Simulation summary

[optB86b-vdW on r²SCAN geometries] molybdenum mononitride (space group Pnma), Ni interstitial (Niᵢ) (remark: not checked against measurements; the perfect host can distort, which makes this less sure): E_sol(Ni) vs. bulk Ni = 4.44 eV
[HSE06+D3(BJ)//r²SCAN+rVV10] Pt_2/ML-MoS₂ (ML = monolayer), lowest-energy geometry found, no chemical reaction with the support (remark: the same calculation in r2SCAN+rVV10 missed its lab check): per-atom dissociation energy of the supported cluster into isolated adatoms = 0.12 eV, ΔE for detaching one adatom to infinite separation on the surface = 0.25 eV, per-atom atomisation energy of the adsorbed cluster into gas-phase atoms, leaving the clean slab = 3.12 eV
[r²SCAN+rVV10//rev-vdW-DF2] decomposition of adsorbed CCHCO to adsorbed CHC and adsorbed CO on the Ru(0001) surface (remark: not checked against measurements): reaction energy at infinite separation of the adsorbed species = -0.59 eV
[PBEsol on HSE06 geometries] m-zirconia, Cl–vacancy defect pair (Cl(O)–V(O)), charge -2, spin 1/2, on the O site with 4 Zr at a mean 2.21 Å and the O site with 3 Zr at a mean 2.09 Å, about C1 symmetry, nucleus: Zr with 5 O at 2.13 to 2.45 Å and 1 Cl at 2.41 Å, 3.19 Å from the atom with the most spin: spin density integrated over the atom's Voronoi cell = 0.190 electrons
[DFT-PBEsol] carbon (space group Fd-3m), [100] tensile deformation with full transverse and shear relaxation: Cauchy stress at 1% tensile strain = 10.3 GPa, Cauchy stress at 2.5% tensile strain = 25.5 GPa, Cauchy stress at 5% tensile strain = 50.0 GPa, Cauchy stress at 7.5% tensile strain = 73.1 GPa, Cauchy stress at 10% tensile strain = 94.7 GPa, Cauchy stress at 12.5% tensile strain = 114.8 GPa
[r²SCAN+rVV10] clean (11-20) surface of GaN, reaction In(CH3)3(g) → In(CH3)2* + CH3* (dissociative adsorption; In(CH3)2 goes to the N atom and CH3 to the Ga atom) at two bonded surface atoms (bare Ga and bare N), 1.14 nm² supercell: zero-point energy correction to the activation energy from the adsorbed state = -0.05 eV, zero-point energy correction to the transition-state energy relative to the separated reactants = 0.02 eV, ZPE shift of the initial-state adsorption energy (before reaction) = 0.08 eV, ZPE contribution to the overall reaction energy, from the separated reactants to the product = 0.07 eV
[transition-state theory on r²SCAN+rVV10] TiN(111), with a full layer of O in the places of the next N, and H on one O in three, reaction O-[C5H13O2Si]* + MoCl5 → O-MoCl4* + [C5H13O2Si]Cl at a full inhibitor layer of trimethoxy(propyl)silane (bound by Si(nPr)(OMe)3 + H* → SiC5H13O2* + CH4O; 1.8 per nm²), 1.62 nm² cell, gas at 10 Pa (remark: not checked against measurements; each molecule is taken to wait as the bound ion; the adsorbed precursor is ionized, so this holds only at about one per cell; with estimated vibrations): log10 of the net rate per site in s⁻¹ at 250 °C, ignoring competing reactions = -9.4, log10 of the net rate per site in s⁻¹ at 400 °C, ignoring competing reactions = -4.3, log10 of the net rate per site in s⁻¹ at 550 °C, ignoring competing reactions = -2.1
[HSE06 + transition-state theory with r²SCAN prefactors] vacant O site in low-density amorphous InGaZnO₄ (mass density 5.53 g/cm³), realization no. 7 of the 168-atom cell (remark: a learned potential made the glass; not checked against measurements): log10 of the defect diffusivity in cm²/s, charge +2, 100 °C = -23.6, log10 of the defect diffusivity in cm²/s, charge +2, 200 °C = -18.7, log10 of the defect diffusivity in cm²/s, charge +2, 300 °C = -15.6, log10 of the defect diffusivity in cm²/s, charge +2, 400 °C = -13.4
[DFT-PBEsol] Sr₄Ti₃O₁₀ in the Ruddlesden-Popper structure, (001) film clamped to the lattice of SrRuO3, space group Cmc21, the ideal Ruddlesden-Popper cell's axes a ≤ b (remark: not checked against measurements; its symmetry isn't settled): unit-cell dimension a = 3.900 Å, unit-cell dimension b = 3.900 Å, unit-cell edge length c = 27.950 Å, volume per formula unit = 212.56 Å3, average M–X–M angle between connected octahedra = 176.8 deg
[PBEsol on HSE06 geometries] rutile tin dioxide, F–vacancy defect pair (F(O)–V(Sn)), charge -2, spin 1/2, about C1 symmetry, nucleus: F with 2 Sn at 2.05 to 2.07 Å, part of the defect, 4.54 Å from the atom with the most spin (remark: in a test radical the isotropic part was over 25% off the all-electron value): Fermi contact hyperfine constant for ¹⁹F = -0.31 MHz, axial component b of the fluorine-19 hyperfine interaction (A∥ = a_iso + 2b) = 0.75 MHz
[RPBE-D3(0) on r²SCAN+rVV10 geometries] one Ar atom on free-standing graphene with a six-atom hole (one ring) (remark: r2SCAN+rVV10 missed its lab check on the few such cases measured): E_ad at the equilibrium physisorption distance (negative means bound) = -0.085 eV
[r²SCAN ΔSCF on r²SCAN+rVV10 geometries] α-cristobalite SiO₂ (101) with a trimethylsiloxy grafting density of 2.4 nm⁻² and a surface OH density of 2.4 nm⁻², surface C atom (bonded to 3 H, and to O of the adsorbate; 1.3 Å below the adsorbate-free surface's top heavy atom) beside reacted RuO4 (turned into CH3O4Ru (with CH3 from the slab, on Si)), adsorbed at an areal density of 0.61/nm² (remark: its lab check passed, but had no case like this; one of several forms of this termination; other products may be lower): C 1s XPS peak position on a binding-energy scale zeroed at the adsorbate-free surface's vacuum level and calibrated with one measured line = 291.19 eV